DFT results

Crystal & Case & Functional & Lowest Wiberg bond order from Ru to ammonia & Highest Wiberg bond order from Ru to ammonia & Wiberg bond order from Ru to hydroxide & Wiberg bond order from Ru to water \\
\hline
[Ru(NH$_3$)$_3$(OH)(H$_2$O)$_2$]⁺ in aqueous solution & S = 0 state in an octahedral environment & ωB97M-V/SMD//B3LYP-D4 with no outer waters & 0.36 & 0.42 & 0.42 & 0.22 \\